First-principles data

[optPBE-vdW] LaScIn2O6 in R-3: compression modulus = 117 GPa
[PBEsol] monoclinic Ni6Rh3Sc2Y in C2/m: compression modulus = 168 GPa
[PET-OMat-S (machine-learned potential)] orthorhombic Ni2SiY2 in Immm: compression modulus = 95 GPa
[PBEsol] NaLi2BiI6 in R3: compression modulus = 17 GPa
[r2SCAN+rVV10] Zr2TiS3Se3 in P3m1: compression modulus = 37 GPa
[MACE-MPA-0 (machine-learned potential)] Ba2SrH3O3Br3 in R3: compression modulus = 33 GPa
[PBEsol] cubic Ba2GeO6Zr in Fm-3m: compression modulus = 172 GPa
[HISS] AgCuAl2Se4 in I-42m: compression modulus = 66 GPa